Simulation summary

Formula	Space group	Case	Functional	Result	observed
Ba4PbAt4	#12	(1 1 0) face, 9.6 Å slab	N12-SX	calculated minimum direct band gap 0.992 eV	-
ordered WS1.5Te0.5	#12	-	HSE06+D3(BJ)	calculated minimum direct band gap 1.826 eV; harmonic average of the effective mass of holes over crystal directions 0.732 m0	-
RbCl2	#139	-	r²SCAN+SOC	calculated minimum direct band gap 3.270 eV	-
brookite TiO2	Pbca	(010) surface, 13.8 Å film	hybrid DFT (HSE06)	calculated minimum direct band gap 3.839 eV	bulk TiO2 (brookite, Pbca): band gap = 3.2 eV (direct)
ordered BiSbS1.5Te1.5	#10	-	HSE06+D3	calculated minimum direct band gap 0.435 eV	-
KPdH	Cmcm	-	DFT (r2SCAN)	calculated minimum direct band gap 1.052 eV	-
Rb2MgHF3	-	(100)-oriented slab, thickness ≈ 10 Å, indexed as {100} in the underlying tetragonal cell	HSEsol	calculated minimum direct band gap 4.704 eV	-
Cu2InAlTe4	I-42m	-	DFT (PBEsol)	calculated minimum direct band gap 0.298 eV	-
ordered Hg0.5Zn0.5S	#160	(11-20) face, 7.9 Å slab	hybrid DFT (HSE06)	calculated minimum direct band gap 2.366 eV	-
SrPdTe	I41md	(110) surface, 14.1 Å film	hybrid DFT (HSE06)	calculated minimum direct band gap 1.016 eV	-
ordered Hf0.75Ti0.25S1.25Se0.75	#8	two-dimensional (2D) nanosheet, 1-layer	HSE06+D3(BJ)	calculated minimum direct band gap 1.284 eV; harmonic average of the effective mass of holes over crystal directions 0.285 m0	-
Pb7S3Se4	#12	(1 0 0) face, 8.6 Å slab	hybrid DFT (HSE06)	calculated minimum direct band gap 0.967 eV	-
LiGaO2	#122	(1 1 0) face, 4.7 Å slab	hybrid DFT (HSE06)	calculated minimum direct band gap 4.221 eV	bulk LiGaO2 (orthorhombic, Pna21): band gap = 5.6 eV
wurtzite-derived ZnTiN2	-	-	DFT (r2SCAN)	calculated minimum direct band gap 3.066 eV	-
MgF2	-	(110)-oriented slab, t ≈ 10 Å, outermost F atoms replaced with Cl	HISS	calculated minimum direct band gap 4.968 eV	-
Na2CN2	C2/m	(100) surface, 7.1 Å film	sX-LDA	calculated minimum direct band gap 2.929 eV	-
CuAlSe2	#160	(11-20) face, 11.9 Å slab	hybrid DFT (HSE06)	calculated minimum direct band gap 1.667 eV	bulk CuAlSe2 (I-42d): band gap = 2.7 eV
ordered Cd0.5Zn0.5S	#26	(0 1 0) face, 13.8 Å slab	HISS	calculated minimum direct band gap 3.253 eV	-
TlF	#59	(0 1 0) face, 8.9 Å slab	hybrid DFT (HSE06)	calculated minimum direct band gap 4.811 eV	-
ScAgSe2	#19	(1 0 0) face, 6.0 Å slab	DFT (r2SCAN)	calculated minimum direct band gap 1.355 eV	-
HgSb2	#141	(1 1 0) face, 4.1 Å slab	DFT-LDA	calculated minimum direct band gap 0.657 eV	-
Ag2AuGaF6	#12	(0 1 0) face, 17.1 Å slab	hybrid DFT (HSE06)	calculated minimum direct band gap 3.191 eV	-
SrScAgSeTe2	#63	-	vdW-DF3-opt2	calculated minimum direct band gap 0.721 eV	-
LiAgC2	P-6m2	(11-20) surface, 3.8 Å film	HISS	calculated minimum direct band gap 4.625 eV	-